Calculated properties

rVV10 predicts that an isolated sheet of NpOI in P4/nmm (thickness of 2 layers) has a largest on-site spin moment of 3.314 μ_B.
PBEsol+SOC gives Nb substituting for Cu in delafossite YCuO2 in R-3m (25% Nb) (remark: doubtful: the cells may differ in a second way, such as a distortion that only some of them made, so their differences needn't come from the stated change) a largest on-site spin moment of 1.271 μ_B.
DFT (r2SCAN) predicts that Ba2UMnO6 in Fm-3m has a largest on-site spin moment of 4.385 μ_B.
DFT (r2SCAN) predicts that M-type hexaferrite SrFe12O19 has a largest on-site spin moment of 4.092 μ_B.